Computed values

Calculations on Si on Ti's site in a stack of monoclinic HfO2(010) between TiN(001) electrodes with 3.7 more O per nm² (electrode plane in contact with the oxide, interface 1, first shell of 5 N + 1 O, defect coverage 9.4×10¹³ cm⁻²) with DFT (r2SCAN) (remark: one site in one model; not checked against measurements) yield a defect formation energy (DFE) at the electrode E_F for Si and Ti(hcp) reservoirs of 3.17 eV.